Simulation summary

Within hybrid DFT (HSE06), In$_{3}$GaAl$_{4}$P$_{8}$ (P3m1) is found to have a calculated maximum gap around the Fermi energy of 1.673 eV and a calculated E$_{LUMO}$ − E$_{HOMO}$ of 1.673 eV.